DFT results

Task: estimate the DD-PBE0 result for oxygen interstitial defect in amorphous In-Ga-Zn oxide of metal composition In:Ga:Zn = 5:1:3 (site hosting a peroxo group at net defect charge 0, with Ga–O (1.87 Å) and In–O (2.20 Å) bonds to one atom and two Zn–O bonds (1.98, 2.07 Å) to the other) (remark: a learned potential made the glass; not checked against measurements, and a related check on crystals missed; a single hole may be bound too weakly; one site in one model).
Answer: correlation energy U -0.57 eV

Task: estimate the HSE06 result for an interstitial O2 molecule in a-InGaZnO of composition In:Ga:Zn = 1:4:1 (site bordering a void, geometry at charge 0: spin-triplet O2, both O atoms without metal bonds) (remark: a learned potential made the glass; not checked against measurements, and a related check on crystals missed; one site in one model).
Answer: correlation energy U -0.01 eV